Q: What does r²SCAN+rVV10 give for CdP₂ (100) [Pna2₁] on Ca₂Si (001) [Pnma]?
A: The work per unit area to separate the interface into two free surfaces is 1.18 J/m², the shortest distance across the interface is 2.37 Å and the interface dipole potential is 1.26 eV.

Q: What does r²SCAN+rVV10 give for InGaSb₂ (112) [P-4m2] [zincblende (110)] on BaBiO₃ (111) [C2/m]?
A: The work per unit area to separate the interface into two free surfaces is 1.37 J/m², the shortest distance across the interface is 1.84 Å and the interface dipole potential is 0.236 eV.